Calculated properties

crystal  space group  system  theory  remark  result  experiment
Pd4SbAs3  P-6m2  start: r²SCAN  G0W0@r2SCAN  -  τe at 2 eV (G₀W₀) 6.9 fs; electron IMFP at 2 eV (G0W0) 4.1 nm; G0W0 quasiparticle lifetime of holes 2 eV below the Fermi level 9.5 fs; hot-hole inelastic mean free path λh at 2 eV from one-shot GW 4.2 nm; electron IMFP at 5 eV (G0W0) 2.2 nm  -
NbNiB  Pnma  -  r2SCAN meta-GGA  -  formation enthalpy -0.62 eV/atom  -
Na6Cu3Ti2GeO12  P-1  -  r2SCAN+U  without LO-TO splitting  highest-frequency Γ mode without LO–TO splitting 697 cm⁻¹  -
actinium(III) oxide  P-3m1  -  r2SCAN meta-GGA  -  ε(0) 24.1  -
CdSnO3  Pnma  -  r2SCAN meta-GGA  -  theoretical density 7.65 g/cm³; energy above the lowest-energy combination of other phases 9 meV/atom; E_coh per atom 4.21 eV/atom  density 7.615 g/cm³ (perovskite type, X-ray cell volume)
Pb4TiGe3O12  R3m  -  HSE06 hybrid DFT  -  computed minimum direct energy gap 2.47 eV  -
CdGaAsS  Pmm2  -  r2SCAN meta-GGA  -  theoretical density 5.01 g/cm³; energy above the lowest-energy combination of other phases 19 meV/atom; E_coh per atom 3.05 eV/atom  -
CaCu4P2  R-3m  -  r2SCAN meta-GGA  -  root mean square Fermi velocity 5.42 10⁵ m/s; a-axis plasma frequency 3.26 eV; plasma frequency along the b axis 3.26 eV; c-axis plasma energy ħω_p 2.76 eV  -
AgIn5S8  F-43m  (311) surface  r2SCAN+rVV10  -  γ_surf 0.59 J/m^2  -
La2YPo3  P-3m1  -  r2SCAN meta-GGA  -  hyperbolic window width ΔE 0.00 eV; chroma 18; L* 48; redness (a*) 18; CIE b* -3; lowest plasma energy ħω_p over all polarisations 4.29 eV  -
Fe8Co7Cu  Pm-3m  -  r2SCAN meta-GGA  -  average volume per atom 11.5 Å³/atom  -
Mg2AsN3  Cmc21  -  r2SCAN with independent particles and HSE06's gap, at 589 nm  -  double refraction at 589 nm (if that is longer than the direct-gap wavelength) 0.034; real part of the refractive index at 589 nm (provided the direct gap exceeds the photon energy) 2.10  -